Calculated properties

Crystal	Space group	System	Method	Remark	Result
WRe7	P2/m	on the lattice of WMo7	PW91	doubtful: a control may not isolate what it is meant to, or may not be quite as described	electronic DOS in a window of about ±0.2 eV centered on the Fermi energy 0.994 states/eV per atom
Ga3P2As	Imm2	-1.2% uniaxial strain along [001]	PBE	-	longest P–X distance (X = first-shell neighbor) 2.394 Å; mean strain normal to the load axis 0.370 %